compound  case  theory  remark  result
otherwise adsorbate-free Si(001)-(2×1)  reaction SnH2* → Sn* + H2(g) (elimination from an adsorbed fragment; the group's H leaves with one of its own H atoms) bridging neighbouring atoms of two dimers in one row (Si and Si), lateral cell area of 2.36 nm²  rev-vdW-DF2//r2SCAN+rVV10  not checked against measurements; a state with two lone dangling bonds may have a lower, spin-polarized form  forward reaction barrier, Ea,fwd 1.30 eV; energy barrier of the reverse surface reaction, from adsorbed products 1.42 eV
amorphous Al₂O₃ surface with an OH density of 7.2 nm⁻²  reaction OH* + AcOH → OAc* + H2O (AcOH = acetic acid), slab cell with a surface area of 1.11 nm²  ωB97M-V//r2SCAN+rVV10  r2SCAN+rVV10 missed its lab check on barriers; includes a surface proton's move; one patch of a glass that a learned potential made; the slab has a lower form  energy barrier with respect to the adsorbed state 0.56 eV
amorphous HfO2 with 6.7 F per nm²  ligand transfer F* + SiCl4 → Cl* + SiFCl3, which hands Cl to a top Hf atom (originally bonded to 5 F and 1 O), 1.19 nm² cell  HSE06-D3(BJ)//r2SCAN+rVV10  r2SCAN+rVV10 missed its lab check on barriers; one patch of a glass that a learned potential made; the surface is metastable, as it has a lower form  reaction barrier with respect to the adsorbed reactant 0.86 eV; transition state energy with respect to the separated reactants 0.12 eV; transition-state energy relative to the adsorbed products 0.78 eV; overall barrier including desorption (largest rise from any state to a later one) 0.86 eV
bare Mo(110)  reaction BuCHCH2 → C6H11* + H* (by C-H scission; BuCHCH2 = 1-hexene), 1.12 nm² cell  rev-vdW-DF2//r2SCAN+rVV10  r2SCAN+rVV10 missed its lab check on barriers  energy barrier with respect to the adsorbed state 0.44 eV; ETS relative to the separated reactants -1.58 eV
(0001) LaF₃  ligand transfer F* + HCl → Cl* + HF, which hands Cl to a top La atom (originally bonded to 9 F), A = 1.33 nm² per surface cell  rev-vdW-DF2//r2SCAN+rVV10  r2SCAN+rVV10 missed its lab check on barriers  reaction barrier with respect to the adsorbed reactant 0.20 eV; transition state energy with respect to the separated reactants -0.29 eV; transition-state energy relative to the adsorbed products 0.29 eV; overall barrier including desorption (largest rise from any state to a later one) 0.47 eV
OH-terminated α-cristobalite SiO₂(101) (4.9 single silanols/nm²)  etch step (*O)2ZrF2 + HF(g) → (*O)ZrF3···*OH (HF adding across the Zr-O back bond; once the site has reacted with 1 HF; Zr in place of the reacting Si atom; the site also has a dative bond to *OH), A = 1.63 nm² per surface cell  r2SCAN+rVV10  this method missed its lab check on barriers  reaction barrier with respect to the adsorbed reactant 0.23 eV; transition state energy with respect to the separated reactants -0.50 eV; reverse reaction barrier 0.30 eV
NH₂/NH-terminated β-Si₃N₄(0001) (6.0 NH₂/nm², 6.0 NH/nm²)  etch step (*N)2(*NH)SiF + H2O(g) → (*N)2SiF(OH)···*NH2 (H2O adding across the Si-N back bond (to *NH); biaxially strained by -4%), 1.38 nm² slab model  HSE06-D3(BJ)//r2SCAN+rVV10  r2SCAN+rVV10 missed its lab check on barriers  reaction barrier measured from the adsorbed initial state 1.97 eV; TS energy relative to isolated reactants 1.54 eV; Ea,rev 0.77 eV
H-covered Si(001)-2×1, with one Ga atom as the first atom's partner in its dimer  reaction H* + H* → H2(g) (recombinative desorption) at neighbouring atoms of two dimers in one row (Si-H and Si-H), no H on Ga, 2.36 nm² cell  r2SCAN+rVV10  this method missed its lab check on barriers  forward reaction barrier, Ea,fwd 2.29 eV; energy barrier of the reverse surface reaction, from adsorbed products 0.06 eV; overall energy barrier including desorption (largest rise from any state to a later one) 2.29 eV
hydroxylated wurtzite ZnO(0001), with 5.6 bridging OH per nm²  reaction O-H* + Hf(NMe2)4 → O-Hf(NMe2)3* + HNMe2 (Hf(NMe2)4 = tetrakis(dimethylamido)hafnium), 1.08 nm² cell  rev-vdW-DF2//r2SCAN+rVV10  r2SCAN+rVV10 missed its lab check on barriers; crowded by its periodic images; includes a rearrangement of the surface; the polar slab has an unscreened field  energy barrier with respect to the adsorbed state 0.35 eV
bare tetragonal W2N(001), of the β-Mo2N type  reaction RuO4 → RuO3* + O*, slab cell with a surface area of 1.46 nm²  r2SCAN+rVV10  this method missed its lab check on barriers; a higher saddle may lie on the way; other bonds change too; the saddle may be that of another motion; the slab has a lower form  energy barrier with respect to the adsorbed state 1.06 eV; ETS relative to the separated reactants -10.40 eV
amorphous WO₃ with 4.1 OH/nm² (model of the native oxide on W)  reaction OH* + BuSH → SBu* + H2O (BuSH = butanethiol), slab cell with a surface area of 1.46 nm²  HSE06-D3(BJ)//r2SCAN+rVV10  r2SCAN+rVV10 missed its lab check on barriers; from a constrained structure, not a true saddle; one patch of a glass that a learned potential made  energy barrier with respect to the adsorbed state 1.52 eV; ETS relative to the separated reactants 0.51 eV
clean (111) facet of Cu  reaction AlMe2(OiPr) → AlMe2* + OiPr* (AlMe2(OiPr) = isopropoxodimethylaluminium), slab cell with a surface area of 0.88 nm²  RPBE//r2SCAN+rVV10  r2SCAN+rVV10 missed its lab check on barriers  energy barrier with respect to the adsorbed state 0.95 eV; ETS relative to the separated reactants 1.31 eV